Cu$_3$NbSe$_2$S$_2$ [Cmm2] / a calculation of effective masses (r2SCAN on HSE06's structure, without spin-orbit coupling) / effective hole mass m$_h$* along the direction of smallest mass: 0.91 m0 / largest principal effective mass of holes: 0.98 m0 / splitting between the top two valence bands at the VBM: 0.02 eV / minimum energy separation to the next conduction band for states near the CBM: 0.51 eV / minimum energy spacing between the highest and second-highest valence bands near the band edge: 0.00 eV / energy of the lowest opposite-spin conduction state above the conduction band minimum: 0.00 eV